DFT results

Mo(110)-(2×1) with 0.5 ML of O in threefold hollow sites, F atom (in F4Mo; bonded to Mo, and to Mo of the surface) of reacted MoF6 (split into F4Mo (on Mo and O) and 2 × F (on Mo)), coverage 0.89 per nm² | PBEsol ΔSCF on r²SCAN+rVV10 geometries (remark: not checked against measurements; other products may be lower) | F 1s core-electron binding energy shift (ΔCEBE) relative to F bound to Mo in an isolated MoF₆ molecule once the adsorbate-free substrate's work function is added -3.72 eV
gas-phase reaction PF3 + NH3 → PF2(NH2) + HF | transition-state theory on PBE0-D3(BJ) (remark: not checked against measurements; the barrier from the reactants' complex may be much higher) | common logarithm of the pseudo-unimolecular rate constant in s⁻¹ at 200 °C with the co-reactant at 100 Pa -8.3 | common logarithm of the pseudo-unimolecular rate constant in s⁻¹ at 300 °C with the co-reactant at 100 Pa -6.3 | common logarithm of the pseudo-unimolecular rate constant in s⁻¹ at 400 °C with the co-reactant at 100 Pa -4.9
isolated neutral Y–Te atom pair, lowest electronic state found, spin-unrestricted | scalar-relativistic r²SCAN | ⟨S²⟩ value at R = 2.4 Å 0.75
otherwise uncovered Si(001)-2×1 surface, one Ge atom buried just below the reacting site, reaction BH2* → BH* + H* (decomposition of an adsorbed fragment; the group's H moves to a surface Si atom that is three or more bonds from its site, and its B atom bonds to a surface Si atom that is two bonds from its site) at the two atoms of one dimer (Si-BH2 and Si-H), 2.36 nm² cell | rev-vdW-DF2//r²SCAN+rVV10 (remark: r2SCAN+rVV10 missed its lab check on barriers; a spin crossing wasn't calculated; a structure isn't fully relaxed; the path was followed in a higher electronic state; the surface rearranged as it relaxed) | energy barrier 1.81 eV | reverse barrier height E_b,rev 2.08 eV